Q: What does scalar-relativistic Hartree-Fock give for an isolated pair of neutral Cl and I atoms (lowest electronic state found, head-on collision, by centre-of-mass energy) (remark: not checked against measurements)?
A: The minimum approach distance at an energy of 1000 eV is 0.594 angstrom and the minimum approach distance at an energy of 3000 eV is 0.3986 angstrom.

Task: estimate the scalar-relativistic CCSD(T) result for a free pair of neutral phosphorus and scandium atoms (lowest state identified, atoms colliding head-on, vs. initial relative kinetic energy) (remark: not checked against measurements; less sure, as one determinant describes the pair poorly).
Answer: minimum approach distance at an energy of 30 eV 1.204 angstrom and minimum approach distance at an energy of 3000 eV 0.288 angstrom

Task: estimate the scalar-relativistic PBE0 result for an isolated pair of neutral N and Ti atoms (lowest electronic state found, head-on collision, by centre-of-mass energy) (remark: not checked against measurements).
Answer: minimum approach distance at an energy of 1 eV 1.191 angstrom, minimum approach distance at an energy of 3 eV 1.150 angstrom, minimum approach distance at an energy of 10 eV 1.051 angstrom, minimum approach distance at an energy of 30 eV 0.908 angstrom, minimum approach distance at an energy of 100 eV 0.722 angstrom and minimum approach distance at an energy of 300 eV 0.542 angstrom

Task: estimate the scalar-relativistic MP2 result for a free pair of neutral titanium and rhenium atoms (lowest state identified, atoms colliding head-on, vs. initial relative kinetic energy) (remark: not checked against measurements; lacks spin-orbit coupling, which matters here).
Answer: minimum approach distance at an energy of 100 eV 1.036 angstrom